Computed values

Crystal, Space group, System, Functional, Remark, Result
cubic BN (F-43m) doped with C on 3.12% of the B sites (2.7×10²¹ cm⁻³), -, "periodic impurity array (q = 0), undoped r2SCAN latt. params., site sym. 3m, w/o SOC", LAK on r2SCAN geometries, not checked against measurements; the valence band edge is ill-defined, computed mean energy of the minority-spin impurity band in the gap (above the valence band edge) 0.14 eV; computed bottom of the minority-spin impurity band in the gap (above the valence band edge) -0.23 eV; computed top of the minority-spin impurity band in the gap (above the valence band edge) 0.52 eV; filling of the minority-spin impurity band in the gap 100 %; share on C of the minority-spin impurity band in the gap 5 %; share on C's neighbors of the minority-spin impurity band in the gap 42 %
aqueous cleavage of the Si-Br bond of Si(SiH3)3-Br (a cluster model of silicon after a halogen's etch) by HO2⁻ (keeping its O-O bond), -, "3 additional explicit H₂O, etchant at 1 mol L⁻¹, associative reaction path", LC-ωPBE-D3(BJ)/SMD//B3LYP-D4, this method missed its lab check, "Gibbs energy of the intermediate relative to the separated reactants (adduct, 25 °C) -56.8 kJ/mol"
"TiO₂ (rutile, P4₂/mnm, clean (110) surface)", -, "etch step NF3(g) → 2 F (each on 1 Ti) + NF (on 1 O), with the surface's Ti-O parted (NF3 breaking its N-F bond), A = 1.15 nm² per surface cell", r2SCAN+rVV10, sensitive to the slab's thickness, zero-point correction to the activation barrier (from the adsorbed state) -0.05 eV; zero-point correction to the transition-state energy (relative to the separated reactants) -0.01 eV; zero-point correction to the adsorption energy before reaction 0.04 eV; zero-point correction to the reaction energy (from the separated reactants to the product) 0.01 eV
FeCl₂(101̄4), -, "reaction Fe* + CH3CN(g) → Fe(CH3CN)* at a top Fe atom (originally bonded to 5 Cl), A = 1.50 nm² per surface cell", r2SCAN+rVV10, not checked against measurements, reaction energy of the ligand's uptake -0.81 eV
Si₂N₂O/Si(001), -, "Si dangling bond (backed by three Si, a centre of the Pb family) with added F near the interface, 0.9 angstroms inside the silicon from interface 1", HISS, "one site in one model; the site was built around H, so may be tight; a lower structure may be missing; not checked against measurements", "passivation reaction energy (negative if exothermic) exchanging atoms with F2 molecules (Fermi level at mid-gap of Si) -4.83 eV; passivation reaction energy (negative if exothermic) from HF, releasing 1/2 H2 (Fermi level at mid-gap of Si) -1.79 eV"
C, #227, "substitutional I atom, Δμi = 0 for all elements, relative to the elemental phases", DFT-HSE06, not converged with the cell's size; not checked against measurements, formation energy with Fermi level in mid gap 23.09 eV; most stable charge with Fermi level in mid gap 1 e; formation energy with Fermi level at valence band top (charge +3) 17.72 eV; formation energy with Fermi level at valence band top (charge +2) 18.53 eV; formation energy with Fermi level at valence band top (charge +1) 20.44 eV
"InGaZnO₄ (amorphous, low density, 5.24 g/cm³)", -, "O atom (neighbours Zn at 1.95 Å (which has 4 O), In at 2.08 Å (5 O), In at 2.13 Å (5 O)), quenched structure 8, no defects, broadening of 1 eV, energy axis shifted so the ZnO peak matches experiment", r2SCAN with a full core hole, not checked against measurements; a learned potential made the glass, peak cross-section of the O K-edge absorption (1st of 3 peaks) 1.10 Mb; peak cross-section of the O K-edge absorption (2nd of 3 peaks) 0.73 Mb; peak cross-section of the O K-edge absorption (3rd of 3 peaks) 0.40 Mb
"bare tetragonal SrTiO3(001), TiO2-ended", -, "ordered monolayer of the phosphonic acid C10H6F17O3P (R-PO(OH)2 → RPO3H* + H*, R = 1H,1H,2H,2H-perfluorodecyl, H* on a surface anion), 2.2 molecules per nm², 2 per cell", rev-vdW-DF2, not checked against measurements, "reaction energy per molecule (from the uncoated surface and the gas, negative if favourable) -3.57 eV; reaction energy per area (from the uncoated surface and the gas, negative if favourable) -7.9 eV/nm²"
β-Si₃N₄, #176, "interstitial Rh atom, charge +2, spin 1/2, about Ci symmetry, nucleus: N with 3 Si at 1.78 to 1.80 Å and 1 Rh at 2.29 Å, 2.29 Å from the atom with the most spin, mean of 2 alike, the higher in isotropic coupling's size of 2 such", DFT-HSE06, -, isotropic ¹⁴N hyperfine coupling a 3.34 MHz; axial ¹⁴N hyperfine coupling b (A∥ = a + 2b) 0.52 MHz; quadrupole coupling eQVzz/h of ¹⁴N 0.67 MHz; field-gradient asymmetry η 0.72; net spin on the atom (in its Voronoi cell) 0.004 electrons; net s spin on the atom (in its PAW sphere) 0.001 electrons
aqueous-phase oxidation by the ClO⁻ anion of the Si-Si bond in Si(OH)₂-Si on a silicon (100) surface modeled by an edge of a ten-atom silicon cage with H termination, -, "one-step oxidation, [etchant] = 1 M, 3 extra explicit H2O", ωB97M-V/SMD//B3LYP-D4, this method missed its lab check, "electronic energy of the reactant complex relative to the separated reactants -65.6 kJ/mol; electronic energy of the transition state relative to the separated reactants (2 Si-O bonds form, Si-Si breaks and O-Cl breaks) -44.7 kJ/mol; electronic energy of the product complex relative to the separated reactants -568.2 kJ/mol"
amorphous In-Ga-Zn oxide (In:Ga:Zn = 5:1:3), -, "In atom (bonded to 5 O at 2.06 to 2.20 Å), defect-free, quenched sample 5", r2SCAN with semicore states, "such values missed their lab check, which had only other elements; a learned potential made the glass", quadrupole coupling C_Q of ¹¹⁵In 334 MHz
vitreous Ta₃N₅, -, "reaction Ta-N + NH3 → Ta-NH2 + H-N of one molecule with one Ta-N bond, for one 2.06 Å bond chosen as representative, with 5 N around the Ta under attack and 4 Ta around the leaving N, at 100°, 112° and 134° to the bond", transition-state theory on r2SCAN+rVV10, "not checked against measurements; a learned potential made the glass; other bonds change too; may be several orders of magnitude too high; the search is unsure in glasses with a metal; includes the molecule's move from another atom, where it may react more easily; the attacked bond doesn't fully break; no tunnelling or back reaction", "log10 of the rate constant in s⁻¹ (once the molecule is beside the bond, 25 °C) -11.3"